Compound & System & Functional & Remark & ΔE relative to AbbA BaaB stacking [meV per unit cell] & Interlayer gap Δz between the interfacial atomic planes [Å] & Electrostatic potential step Δφ across the slab (vacuum above minus below) [mV] \\
\hline
bilayer of GaSe-type Ga2SeTe (Se-Ga-Ga-Te from the bottom) with its upper layer shifted 5/6 of the cell's long diagonal from AbbA AccA stacking & sites lettered from the bottom, anions in capitals, AbbA BaaB is at 1/3 & r²SCAN+rVV10 & not checked against measurements & 47.31 & 3.825 & 702.2 \\